compound & space group & case & theory & remark & ionization potential [eV] \\
\hline
HfZrS$_{3}$Se & C2/m & 2D sheet, 1L & WC & - & 6.08 \\
Sr$_{2}$ZnO$_{2}$I$_{2}$ & I4/mmm & 2D sheet, 1L & r2SCAN+D4 & - & 5.44 \\
FrLiZnPo$_{2}$ (100) & I$\bar{4}$m2 & 4.6 Å thick & HSE06 hybrid DFT & - & 4.91 \\
MnTiO3 & Pnma & (001) surface, 10.2 Å film & SOGGA & not the ground state & 4.81 \\
Fr$_{2}$Se & - & (110) thin film, thickness ≈ 15 Å, Rb substituted for the outermost Fr & DFT (PBEsol) & - & 3.40 \\
AgBO$_{2}$ (110) & I$\bar{4}$2d & 14.8 Å thick & revTPSS & - & 5.57 \\
GaAl$_{4}$P$_{2}$As$_{3}$ (100) & I$\bar{4}$m2 & 7.9 Å thick & DFT (PBEsol) & - & 5.42 \\
BeCdSe$_{2}$ (100) & Pmn2$_{1}$ & 7.8 Å thick & HSE06 hybrid DFT & - & 6.50 \\
Fr$_{2}$SnI$_{4}$ (100) & I4/mmm & 15.3 Å thick & HISS & - & 5.26 \\
CsGaCl$_{3}$ (010) & P$\bar{1}$ & 6.6 Å thick & r2SCAN meta-GGA & - & 6.09 \\
AlOCl & Pca2$_{1}$ & 2D sheet, 1L & HSE12s & - & 9.32 \\
Ga$_{3}$P$_{2}$As (100) & C2/m & 11.8 Å thick & DFT-LDA & - & 4.88 \\